Calculated properties

Crystal & Space group & Functional & Computed minimum direct band gap with spin-orbit coupling [eV] \\
\hline
Pd2PoO4 & I4_1/a & DFT (r2SCAN) & 0.26 \\
TlInAs2O7 & P-1 & DFT (r2SCAN) & 3.88 \\
AgPdAuO4 & Imma & DFT (r2SCAN) & 0.45 \\
6H-Ba4Sb2O9 & - & DFT (r2SCAN) & 3.74 \\
GaSnO2F & P4mm & DFT (r2SCAN) & 3.23 \\
Ba6TeSe2S3 & C2/m & r²SCAN+rVV10 & 1.95 \\
TlInBr3 & P2_1/c & r²SCAN+rVV10 & 3.01 \\
PtSe2Br2 & C2/m & r²SCAN+rVV10 & 1.03 \\
Tl2CuHgBr5 & Cmc2_1 & r²SCAN+rVV10 & 0.85 \\
Ba3BiI3 & Pm-3m & r²SCAN+rVV10 & 0.54 \\
Tl3Zn2F7 & I4/mmm & DFT (r2SCAN) & 3.97 \\
Cs2HfBr4Cl2 & C2/m & r²SCAN+rVV10 & 3.69 \\
Sr2Bi2O5 & Ima2 & DFT (r2SCAN) & 1.66 \\
KNaSnS3 & Cmcm & r²SCAN+rVV10 & 1.32 \\
LiSb3O4Br2 & Amm2 & DFT (r2SCAN) & 2.88 \\
LiCa2AcSe4 & P2/m & r²SCAN+rVV10 & 1.79 \\
Ba6Sb3As & P2_1/c & r²SCAN+rVV10 & 1.04 \\
KNaTl2Cl8 & I-4 & r²SCAN+rVV10 & 2.55 \\
Na5PaS5 & C2/m & DFT (r2SCAN) & 2.00 \\
La3C2I3 & C222_1 & r²SCAN+rVV10 & 0.07 \\
Bi6UO12 & R-3 & DFT (r2SCAN) & 1.74 \\
LuBiO3 & R-3 & DFT (r2SCAN) & 2.73 \\
Pb5Ga3F19 & I4cm & DFT (r2SCAN) & 5.01 \\
Na2AgBi & Cmcm & r²SCAN+rVV10 & 0.60 \\
KAcZnS3 & P2_1/m & r²SCAN+rVV10 & 2.93 \\
BaCa2WN4 & Pmn21 & DFT (r2SCAN) & 3.01 \\
NaGaUO5 & C2/c & DFT (r2SCAN) & 1.91 \\
Ba3TeO4Br2 & Amm2 & r²SCAN+rVV10 & 3.88 \\
Cs2Y6N2Te7 & C2/m & r²SCAN+rVV10 & 1.11 \\
NiPt3O8 & R-3m & r²SCAN+rVV10 & 0.80 \\
KAu2F7 & C2/c & DFT (r2SCAN) & 2.34 \\
RbPbInCl4 & I4mm & r²SCAN+rVV10 & 2.07 \\